| Compound | Symmetry | System | Functional | d_min(C–P), q = +1 [Å] | Displacement of C from the lattice site in charge state +1 [Å] | d_min(C–P), q = -1 [Å] | Displacement of C from the lattice site in charge state -1 [Å] |
|---|---|---|---|---|---|---|---|
| AlGa₃P₄ | P4̄3m | C atom occupying a Ga lattice site (C_Ga), chemically ordered alloy | DD-RSH-CAM | 1.97 | 0.02 | 1.82 | 0.80 |